TaMo3C2N2 (P-6m2), (11-20) surface, 4.3 Å film by r2SCAN -> density of states within about 0.2 eV of the Fermi level 0.595 states/eV per atom
IrNi₇GeSi₇ (Pm), point defect Au_Ni (site 7 of 7), 1 out of 14 by r2SCAN -> density of states within about 0.4 eV of the Fermi level 0.268 states/eV per atom